Calculated properties

According to r²SCAN on HSE06 geometries, a defect pair of a Cl-on-C substitution and a Ga-on-Si substitution in 4H-SiC (4H polytype, charge -1, spin 1/2, on the hexagonal site of C and the hexagonal site of Si, about C1 symmetry, nucleus: Si with 4 C at 1.89 Å and 1 Si at 2.63 Å, 2.63 Å from the atom with the most spin) (remark: rough, as it's sensitive to the k-mesh; the isotropic part lacks core polarization) has an isotropic hyperfine constant a(²⁹Si) of -17.8 MHz and a ²⁹Si anisotropic hyperfine parameter b (with A∥ = a + 2b) of -1.33 MHz.
According to DFT-HSE06, a defect pair of an Al-on-Si substitution and a vacant O site in zircon-type ZrSiO$_4$ (charge +2, spin 1/2, about C1 symmetry, nucleus: Si with 4 O at 1.61 to 1.68 Å, 3.31 Å from the atom with the most spin) (remark: the isotropic part lacks core polarization) has an isotropic hyperfine constant a(²⁹Si) of 1.19 MHz and a ²⁹Si anisotropic hyperfine parameter b (with A∥ = a + 2b) of -0.41 MHz.
According to PBEsol on HSE06 geometries, interstitial Ir in alpha-quartz SiO2 (P3221) (charge 0, spin 1/2, about C1 symmetry, nucleus: Si with 4 O at 1.64 to 2.03 Å and 1 Ir at 2.25 Å, 2.25 Å from the atom with the most spin) (remark: the isotropic part lacks core polarization) has an isotropic hyperfine constant a(²⁹Si) of 23.6 MHz and a ²⁹Si anisotropic hyperfine parameter b (with A∥ = a + 2b) of 0.33 MHz.
At the r²SCAN on HSE06 geometries level, a defect pair of a substitutional C atom and a substitutional Te atom in diamond cubic Si (Fd$\bar{3}$m) (charge +1, spin 1/2, about C3v symmetry, nucleus: Si with 4 Si at 2.35 to 2.36 Å, 3.35 Å from the atom with the most spin, mean of 3 alike) (remark: sensitive to the k-mesh; the isotropic part lacks core polarization) shows an isotropic hyperfine constant a(²⁹Si) of -29.6 MHz and a ²⁹Si anisotropic hyperfine parameter b (with A∥ = a + 2b) of -4.06 MHz.
According to DFT-HSE06, a Tc-on-Si substitution in β-Si$_3$N$_4$ (charge +1, spin 1, about Cs symmetry, nucleus: Si with 4 N at 1.71 to 1.75 Å, 2.95 Å from the atom with the most spin) (remark: the isotropic part lacks core polarization) has an isotropic hyperfine constant a(²⁹Si) of -16.4 MHz and a ²⁹Si anisotropic hyperfine parameter b (with A∥ = a + 2b) of -1.36 MHz.
According to DFT-HSE06, a defect pair of a Ga-on-Si substitution and a Ga-on-Si substitution in zinc-blende Si$_{0.5}$Ge$_{0.5}$ (F$\bar{4}$3m) (an ordered alloy, charge -1, spin 1/2, about C2v symmetry, nucleus: Si with 4 Ge at 2.39 to 2.41 Å, 6.1 Å from the atom with the most spin, mean of 4 alike) (remark: the cell is far too small for this state; the isotropic part lacks core polarization) has an isotropic hyperfine constant a(²⁹Si) of -1.12 MHz and a ²⁹Si anisotropic hyperfine parameter b (with A∥ = a + 2b) of -1.59 MHz.